Within r²SCAN, MoPdGe (#129) is found to have a ΔEf of -0.08 eV per atom.
Within GGA-PBEsol, Sn₂CGe (#31) is found to have a ΔEf of 0.54 eV per atom.
ordered CdS₀.₅Se₀.₅ (#8) (Cm ordering, 44% unlike pairs) was studied in GGA-PBE, where its ΔEf equals -0.62 eV per atom.
Within GGA-PBE, Rb2SrSnBr6 (P21/c) is found to have a ΔEf of -1.70 eV per atom.
Ni2CoSn (Fm-3m) was studied in PET-OMat-S (machine-learned potential), where its ΔEf equals 0.01 eV per atom.
Within MACE-MPA-0 (machine-learned potential), InCu₃O₂ (#166) (remark: doubtful: it relaxed to a cell whose proportions differ from the given one's by over 8%) is found to have a ΔEf of -0.53 eV per atom.
Pb₂ZrTiO₆ (lead zirconate titanate 50/50) (#123) was studied in GGA-PBEsol, where its ΔEf equals -2.43 eV per atom.
WReS₄ (#187) was studied in rSCAN (remark: doubtful: it includes the strain energy of another functional's geometry), where its ΔEf equals -0.65 eV per atom.